Calculated properties

We ran transition-state theory on RPBE with r²SCAN+rVV10's prefactor on a single Mo adatom on Al(111) under 3% of biaxial tension (remark: not checked against measurements; functionals disagree on its spin; the prefactor is assumed, and may be tenfold off; only a scale, as the barrier is under 3 kT) and found that its exchange rate per path with a surface atom at 250 °C is 9.7e+11 s⁻¹ and its exchange rate per path with a surface atom at 400 °C is 1.6e+12 s⁻¹.
When a single Pt adatom on Cu(100) under 3% of biaxial tension is calculated with transition-state theory on PBEsol with r²SCAN+rVV10's prefactor (remark: not checked against measurements; the prefactor is assumed, and may be tenfold off), the exchange rate per path with a surface atom at 25 °C is 13000 s⁻¹, the exchange rate per path with a surface atom at 100 °C is 610000 s⁻¹, the exchange rate per path with a surface atom at 250 °C is 4.9e+07 s⁻¹ and the exchange rate per path with a surface atom at 400 °C is 5.5e+08 s⁻¹.